According to HISS, ordered Ga₀.₂Al₀.₈P₀.₂As₀.₈ (010) (Cm) (slab thickness = 8.0 Å) has a calculated E_g^dir of 2.184 eV.

According to DFT (PBEsol), IrAl₃ (P4₂/mnm) has a density of states N(E) averaged over approximately E_F ± 0.4 eV of 0.206 states/eV per atom.

According to DFT (r2SCAN), wolframite-type NiWO₄ (010) (slab thickness = 11.2 Å) (remark: not the ground state) has a largest single-site spin moment (m_max) of 1.675 Bohr magnetons.

At the r2SCAN+SOC level, a neutral vacancy on the niobium sublattice in MgNbPt₂ (P4/mmm) (32-site supercell) shows a density of states N(E) averaged over approximately E_F ± 0.4 eV of 0.471 states/eV per atom.

At the hybrid DFT (HSE06) level, ordered CdS₀.₅Se₀.₅ (110) (I4₁/amd) (slab thickness = 5.9 Å) shows a calculated electronic band gap of 0.00 eV.

According to BEEF-vdW, Ru4Zn2SnGe (P4/mmm) has a density of states N(E) averaged over approximately E_F ± 0.4 eV of 0.919 states/eV per atom.

According to DFT (r2SCAN), Mg₃Au₂In (P4/mmm) (remark: doubtful) has a density of states N(E) averaged over approximately E_F ± 0.2 eV of 0.303 states/eV per atom.

According to DFT (PBEsol), a neutral Br vacancy in Cs2PtCl2Br2 (Pmm2) (28-atom cell) has a net μ_spin per cell of 1 Bohr magnetons and a largest single-site spin moment (m_max) of 0.490 Bohr magnetons.

In the lab, undoped ZnO (hexagonal) shows a band gap of 3.3 eV (4 K, direct). At the DFT (r2SCAN) level, niobium at the zinc position in rocksalt ZnO (Fm-3m) (1 of 16 replaced) (remark: doubtful: the moment doesn't fit the electron count, so bands are partly filled on this k-mesh) shows a calculated maximum gap around the Fermi energy of 1.548 eV and a calculated energy of the lowest unoccupied state relative to the highest occupied state of 0.000 eV.

According to r2SCAN+D3(BJ)-ATM, the (001) surface of Cs4RuO4 (I4/m) (11.8 Å film) (remark: not the ground state) has a specific surface energy of 0.31 J m-2.

According to optB88-vdW, Sr₃NbTi₂O₉ (Cmmm) has a density of states N(E) averaged over approximately E_F ± 0.4 eV of 0.191 states/eV per atom.

At the rev-vdW-DF2 level, Nb₂W₃Mo₄ (P-3m1) (remark: doubtful: it includes the strain energy of another functional's geometry) shows an enthalpy of formation of -0.08 eV per atom.

At the PBEsol+DMFT level, YRuIrSi₂ (I-4m2) shows a largest screened d-shell local moment in the paramagnetic phase of 0.000 Bohr magnetons and a maximum short-time (τ = 0) d-shell moment of 1.410 Bohr magnetons.

According to DFT (PBEsol), calcium at the barium position in BaSe₂S (P-42₁m) (1 of 8 replaced) has a ΔE_sub of 0.77 eV.

According to SOGGA, Hf₃Co₂Si₃ (Cmcm) has an enthalpy of formation of -0.97 eV per atom.

According to DFT (PBEsol), Sc₂Zr₆SO (Fm-3m) has a speed of sound (longitudinal, polycrystalline) of 5.883 km/s, an aggregate shear-wave velocity V_S of 3.203 km/s and a Debye temperature from elastic constants of 389.6 K.